First-principles data

[r²SCAN] a-InGaZnO4 obtained at a quenching rate of 270 K ps⁻¹, O atom (bonded to 1 In, 2 Ga and 1 Zn; 3.51 Å from the defect) at interstitial H (charge -1; as H on metal; nearest metals In at 1.8 Å, Zn at 2.0 Å, Zn at 2.5 Å, Ga at 3.2 Å and Zn at 3.2 Å) (remark: not checked against measurements; a learned potential made the glass; usually not the lowest form at this charge; includes a lasting rearrangement of the glass; without the cell's charged background, about 0.2 eV higher per unit of positive charge; with the core hole its sign may differ): initial-state O 1s binding energy relative to the average for oxygen in the defect-free film = -0.58 eV, initial-state chemical shift of the O 1s XPS binding energy from the same atom's defect-free value = -0.72 eV